When V2CO in R-3m is calculated with DFT (PBE), the modulus of rigidity (G) is 112 GPa and the Young's modulus is 293 GPa. When lithium zinc arsenide (LiZn4As3) in R-3m is calculated with r2SCAN meta-GGA, the modulus of rigidity (G) is 28 GPa and the Young's modulus is 71 GPa. When the Ca-Pd-Zn compound CaPd2Zn3 in P6/mmm is calculated with r2SCAN meta-GGA, the modulus of rigidity (G) is 40 GPa and the Young's modulus is 107 GPa. When scandium zirconium fluoride (ScZrF6) in Fm-3m is calculated with DFT (PBE), the modulus of rigidity (G) is 31 GPa and the Young's modulus is 83 GPa.